Simulation summary

formula & method & remark & formation energy from the elements [eV/atom] \\
\hline
cubic Heusler Mn$_{3}$Ge & AM05 & doubtful & -0.17 \\